Calculated properties

gaseous La(NMe2)2(OH), name: bis(dimethylamido)(hydroxo)lanthanum by G0W0@ωB97X-D3(BJ)//ωB97X-D3(BJ) (remark: not checked against measurements) => ionisation energy of occupied level 13, counted from the highest, degenerate levels grouped 14.9 eV, ionisation energy of occupied level 14, counted from the highest, degenerate levels grouped 15.4 eV, ionisation energy of occupied level 15, counted from the highest, degenerate levels grouped 19.2 eV, ionisation energy of occupied level 16, counted from the highest, degenerate levels grouped 22.3 eV, ionisation energy of occupied level 17, counted from the highest, degenerate levels grouped 24.3 eV, ionisation energy of occupied level 18, counted from the highest, degenerate levels grouped 24.3 eV
gaseous ZrCl3(hfac), name: trichloro(hexafluoroacetylacetonato)zirconium by G0W0@ωB97X-D3(BJ)//ωB97X-D3(BJ) (remark: not checked against measurements) => ionisation energy of occupied level 13, counted from the highest, degenerate levels grouped 16.1 eV, ionisation energy of occupied level 14, counted from the highest, degenerate levels grouped 16.7 eV, ionisation energy of occupied level 15, counted from the highest, degenerate levels grouped 16.7 eV, ionisation energy of occupied level 16, counted from the highest, degenerate levels grouped 17.0 eV, ionisation energy of occupied level 17, counted from the highest, degenerate levels grouped 17.4 eV, ionisation energy of occupied level 18, counted from the highest, degenerate levels grouped 17.6 eV
gaseous InMe2(OH2), name: aquadimethylindium by G0W0@ωB97X-D3(BJ)//ωB97X-D3(BJ) (remark: not checked against measurements) => ionisation energy of occupied level 13, counted from the highest, degenerate levels grouped 21.3 eV, ionisation energy of occupied level 14, counted from the highest, degenerate levels grouped 23.4 eV, ionisation energy of occupied level 15, counted from the highest, degenerate levels grouped 23.4 eV, ionisation energy of occupied level 16, counted from the highest, degenerate levels grouped 33.4 eV
gaseous Nb(NEt2), name: (diethylamido)niobium by G0W0@ωB97X-D3(BJ)//ωB97X-D3(BJ) (remark: not checked against measurements) => ionisation energy of occupied level 13, counted from the highest, degenerate levels grouped 20.5 eV, ionisation energy of occupied level 14, counted from the highest, degenerate levels grouped 22.7 eV, ionisation energy of occupied level 15, counted from the highest, degenerate levels grouped 24.3 eV, ionisation energy of occupied level 16, counted from the highest, degenerate levels grouped 27.1 eV, ionisation energy of occupied level 17, counted from the highest, degenerate levels grouped 37.0 eV, ionisation energy of occupied level 18, counted from the highest, degenerate levels grouped 38.2 eV
gaseous phenol by G0W0@ωB97X-D3(BJ)//ωB97X-D3(BJ) (remark: not checked against measurements) => ionisation energy of occupied level 13, counted from the highest, degenerate levels grouped 20.4 eV, ionisation energy of occupied level 14, counted from the highest, degenerate levels grouped 23.5 eV, ionisation energy of occupied level 15, counted from the highest, degenerate levels grouped 26.4 eV, ionisation energy of occupied level 16, counted from the highest, degenerate levels grouped 32.8 eV
gaseous TaCl4(O2CH), name: tetrachloro(formato)tantalum by G0W0@ωB97X-D3(BJ)//ωB97X-D3(BJ) (remark: not checked against measurements) => ionisation energy of occupied level 13, counted from the highest, degenerate levels grouped 14.9 eV, ionisation energy of occupied level 14, counted from the highest, degenerate levels grouped 16.9 eV, ionisation energy of occupied level 15, counted from the highest, degenerate levels grouped 17.8 eV, ionisation energy of occupied level 16, counted from the highest, degenerate levels grouped 18.3 eV, ionisation energy of occupied level 17, counted from the highest, degenerate levels grouped 21.7 eV, ionisation energy of occupied level 18, counted from the highest, degenerate levels grouped 24.8 eV
gaseous GeOBr, name: bromooxogermanium by G0W0@ωB97X-D3(BJ)//ωB97X-D3(BJ) (remark: not checked against measurements) => ionisation energy of occupied level 13, counted from the highest, degenerate levels grouped 29.2 eV
gaseous RuH2(CO)3, name: tricarbonyldihydridoruthenium by G0W0@ωB97X-D3(BJ)//ωB97X-D3(BJ) (remark: not checked against measurements) => ionisation energy of occupied level 13, counted from the highest, degenerate levels grouped 35.2 eV
gaseous Ta(CF3)F4, name: tetrafluoro(trifluoromethyl)tantalum by G0W0@ωB97X-D3(BJ)//ωB97X-D3(BJ) (remark: not checked against measurements) => ionisation energy of occupied level 13, counted from the highest, degenerate levels grouped 36.5 eV, ionisation energy of occupied level 14, counted from the highest, degenerate levels grouped 37.5 eV, ionisation energy of occupied level 15, counted from the highest, degenerate levels grouped 38.7 eV
gaseous Co(OH)2, name: dihydroxocobalt by G0W0@ωB97X-D3(BJ)//ωB97X-D3(BJ) (remark: not checked against measurements) => ionisation energy of occupied level 13, counted from the highest, degenerate levels grouped 16.2 eV, ionisation energy of occupied level 14, counted from the highest, degenerate levels grouped 17.3 eV, ionisation energy of occupied level 15, counted from the highest, degenerate levels grouped 17.7 eV, ionisation energy of occupied level 16, counted from the highest, degenerate levels grouped 30.1 eV
gaseous Ru(PhEt)(dmbd), name: (2,3-dimethylbutadiene)(ethylbenzene)ruthenium by G0W0@ωB97X-D3(BJ)//ωB97X-D3(BJ) (remark: not checked against measurements) => ionisation energy of occupied level 13, counted from the highest, degenerate levels grouped 13.4 eV, ionisation energy of occupied level 14, counted from the highest, degenerate levels grouped 13.9 eV, ionisation energy of occupied level 15, counted from the highest, degenerate levels grouped 13.9 eV, ionisation energy of occupied level 16, counted from the highest, degenerate levels grouped 14.6 eV, ionisation energy of occupied level 17, counted from the highest, degenerate levels grouped 14.7 eV, ionisation energy of occupied level 18, counted from the highest, degenerate levels grouped 15.1 eV
gaseous ZrCl3(OMe), name: trichloro(methoxo)zirconium by G0W0@ωB97X-D3(BJ)//ωB97X-D3(BJ) (remark: not checked against measurements) => ionisation energy of occupied level 13, counted from the highest, degenerate levels grouped 38.7 eV
gaseous Rh(OMe), name: methoxorhodium by G0W0@ωB97X-D3(BJ)//ωB97X-D3(BJ) (remark: not checked against measurements) => ionisation energy of occupied level 13, counted from the highest, degenerate levels grouped 15.1 eV, ionisation energy of occupied level 14, counted from the highest, degenerate levels grouped 21.3 eV, ionisation energy of occupied level 15, counted from the highest, degenerate levels grouped 29.3 eV
gaseous W(CO)4(N2), name: tetracarbonyl(dinitrogen)tungsten by G0W0@ωB97X-D3(BJ)//ωB97X-D3(BJ) (remark: not checked against measurements) => ionisation energy of occupied level 13, counted from the highest, degenerate levels grouped 19.0 eV, ionisation energy of occupied level 14, counted from the highest, degenerate levels grouped 20.4 eV, ionisation energy of occupied level 15, counted from the highest, degenerate levels grouped 33.8 eV, ionisation energy of occupied level 16, counted from the highest, degenerate levels grouped 34.6 eV, ionisation energy of occupied level 17, counted from the highest, degenerate levels grouped 35.1 eV
gaseous Ir(iPr-amd)(C2H4), name: (N,N'-diisopropylacetamidinato)(ethylene)iridium by G0W0@ωB97X-D3(BJ)//ωB97X-D3(BJ) (remark: not checked against measurements) => ionisation energy of occupied level 13, counted from the highest, degenerate levels grouped 13.6 eV, ionisation energy of occupied level 14, counted from the highest, degenerate levels grouped 14.3 eV, ionisation energy of occupied level 15, counted from the highest, degenerate levels grouped 14.6 eV, ionisation energy of occupied level 16, counted from the highest, degenerate levels grouped 15.2 eV, ionisation energy of occupied level 17, counted from the highest, degenerate levels grouped 15.4 eV, ionisation energy of occupied level 18, counted from the highest, degenerate levels grouped 16.3 eV